DFT results

The (101) face of Ti3Pd4 (I4/mmm) (9.6 Å film) was studied in rev-vdW-DF2, where its work function Φ equals 4.05 eV. The (001) face of MnAu5Cu6 (Immm) (5.9 Å film) was studied in PBEsol, where its work function Φ equals 5.01 eV. The (0001) surface of Ni2Se3 (R-3c) (10.4 Å film) was studied in LDA, where its work function Φ equals 5.22 eV. Within HSE06, the (10-11) face of Ca4Ag2Ga (R-3m) (4.4 Å film) is found to have a work function Φ of 2.48 eV. Within HSE12s, the (10-11) face of Ta2Nb5 (R-3m) (7.9 Å film) is found to have a work function Φ of 3.79 eV. A film, in (110) orientation, of Mg3Ir2Ag (about 11 Å thick (on the ordered crystal's own axes)) was studied in BEEF-vdW, where its work function Φ equals 4.50 eV. The (001) surface of SrCa3Rh (P-1) (7.0 Å film) was studied in r2SCAN+SOC, where its work function Φ equals 2.61 eV. The (11-20) face of TaNbC (P3m1) (4.7 Å film) was studied in LDA, where its work function Φ equals 3.79 eV.